First-principles data

According to transition-state theory on RPBE with r²SCAN+rVV10's prefactor, a single Ir adatom at a close-packed step on the Ag(100) surface (remark: the same calculation in r2SCAN+rVV10 missed its lab check on barriers; the adatom is metastable, as it's lower once it enters or rearranges the surface) has a rate per path of hopping along the step's foot (25 °C) of 120 s⁻¹, a rate per path of hopping along the step's foot (100 °C) of 15000 s⁻¹, a rate per path of hopping along the step's foot (250 °C) of 3.6e+06 s⁻¹ and a rate per path of hopping along the step's foot (400 °C) of 7.6e+07 s⁻¹. According to transition-state theory on r²SCAN+rVV10 with PBEsol's prefactor, one adsorbed silver atom at a step with a triangular microfacet (B type) on the (0001) surface of zirconium (remark: this method missed its lab check on barriers; the slab's magnetism may be an artefact) has a rate per path of hopping along the step's foot (25 °C) of 5.1e+06 s⁻¹, a rate per path of hopping along the step's foot (100 °C) of 6.1e+07 s⁻¹, a rate per path of hopping along the step's foot (250 °C) of 1e+09 s⁻¹ and a rate per path of hopping along the step's foot (400 °C) of 5e+09 s⁻¹. At the transition-state theory on r²SCAN+rVV10 with PBEsol's prefactor level, a single Rh adatom at an A step (with a square microfacet) of Pd(111) (remark: this method missed its lab check on barriers; the adatom is metastable, as it's lower once it enters or rearranges the surface; the slab's magnetism may be an artefact) shows a rate per path of hopping along the step's foot (25 °C) of 670 s⁻¹, a rate per path of hopping along the step's foot (100 °C) of 62000 s⁻¹, a rate per path of hopping along the step's foot (250 °C) of 1.1e+07 s⁻¹ and a rate per path of hopping along the step's foot (400 °C) of 1.9e+08 s⁻¹. At the transition-state theory on RPBE with PBEsol's prefactor level, one adsorbed antimony atom at a step with a triangular microfacet (B type) on the (0001) surface of ruthenium (remark: the same calculation in r2SCAN+rVV10 missed its lab check on barriers) shows a rate per path of hopping along the step's foot (25 °C) of 41000 s⁻¹, a rate per path of hopping along the step's foot (100 °C) of 1.4e+06 s⁻¹, a rate per path of hopping along the step's foot (250 °C) of 7.5e+07 s⁻¹ and a rate per path of hopping along the step's foot (400 °C) of 6.9e+08 s⁻¹.